Calculated properties

HSE06@PBE run on gallium phosphide (GaP), (110) film, thickness ≈ 12 Å, Sb substituted for the outermost P finished: EA = 3.63 eV
PBE run on orthorhombic C2 Mo1 W1 (space group Imm2) finished: density of electronic states g(E) within roughly 0.2 eV on either side of the Fermi level = 0.185 states/eV per atom, Fermi velocity averaged over the Fermi surface = 5.258 10⁵ m/s
LDA run on monoclinic Al3 As2 Ga1 In1 P3 (space group Pm) (remark: doubtful: it includes the strain energy of another functional's geometry) finished: ΔH_mix relative to In4GaP3As2 (R3m) and Al4GaP3As2 (R3m) = 5.637 meV atom⁻¹
r2SCAN+rVV10 run on NiCuAl (space group P3m1) finished: density of electronic states g(E) within roughly 0.4 eV on either side of the Fermi level = 0.569 states/eV per atom
PBEsol+D3(BJ) run on rhombohedral Ga1 In1 Se2 (space group R3m), sheet, 1 ML finished: theoretical smallest valence-to-conduction band gap at the same k-point = 1.748 eV
r2SCAN run on B2 TiFe, (110) facet, 12.4 Å thick (remark: doubtful) finished: surface formation energy = 2.98 J/m^2
HSE06@PBE run on GaAlTe2, sheet (remark: doubtful) finished: ionization energy = 5.50 eV
MACE-MPA-0 (machine-learned potential) run on ZrTiO4 (space group P21/m) finished: average volume per atom = 12.2 Å^3/atom
PBEsol run on CoNiCu (space group P3m1), (11-20) surface, 4.9 Å film finished: density of electronic states g(E) within roughly 0.2 eV on either side of the Fermi level = 1.161 states/eV per atom, spin polarisation of the electronic states near the Fermi level = -70.00 %, largest atomic spin magnetic moment = 1.851 μB
PET-OMAD-S+D3(BJ) (machine-learned potential) run on vacancy-ordered double perovskite Cs2PbCl6 (space group Fm-3m), (110) surface, 7.7 Å film finished: surface formation energy = 0.23 J/m^2
LDA run on rhombohedral Ga2 Se1 Te1 (space group R3m), sheet, 1 ML (remark: doubtful) finished: ionization energy = 5.56 eV
LDA run on monoclinic Bi1 Na3 O4 (space group P2/c), Ge_{Bi} defect, sublattice concentration 1/4 (remark: doubtful: it includes the strain energy of another functional's geometry) finished: substitution energy E_sub = -1.44 eV